Sn2ZrSiGe4 (space group Pm) by PET-OMat-S (machine-learned potential) => mean atomic volume 28 Å³ per atom
delafossite AgInO2 (space group R-3m) by MACE-MPA-0 (machine-learned potential) => formation enthalpy -1.2 eV per atom
TiBr2, 2D form by r2SCAN => hole effective mass (harmonic mean over directions) 2.166 m_e
TaNbC2 (space group Pmm2, no. 25), on the lattice of TaNbN2 by LDA => density of states within about 0.2 eV of the Fermi energy 0.685 states/eV per atom, average Fermi velocity 4.118 10⁵ m/s
HfPdSi (space group Pnma, no. 62) by PBEsol => formation enthalpy -1.0 eV per atom
YAl3O6 (space group C2/m, no. 12), +0.75% biaxial strain in the (001) plane by PBE => calculated band gap 4.3 eV
AgAuSn (space group I4/mmm), -1.5% uniaxial strain along [110] by PBEsol => a 4.060 Å, unit cell dimension c 14.31 Å, ρ 11.93 g cm⁻³, average nearest-neighbor distance ⟨d_NN⟩ 2.785 Å, shortest Ag–neighbor distance in the first coordination shell 2.845 Å, first-shell Ag bond distance (max.) 3.149 Å
NbSn3S8, sheet, -1% biaxial strain in its plane by PBE => calculated band gap 0.0 eV
Li2VNbO6 (space group Amm2) by AM05 => mean atomic volume 13 Å³ per atom
Zr2TaNb2N5 (space group R3m) by WC => calculated band gap 0.0 eV
Al2S3 (space group R-3c, no. 167), +1% biaxial strain in the (0001) plane by HSE06@PBE => calculated E_g^dir 3.740 eV [experiment: unstrained Al2S3 (α, P61): band gap = 4.1 eV (300 K)]
Y2O3 (space group Pccn, no. 56) by PBEsol => formation enthalpy -3.5 eV per atom [experiment: Y2O3 (Ia-3): formation enthalpy = -1900 kJ/mol, or -3.9 eV/atom (298 K)]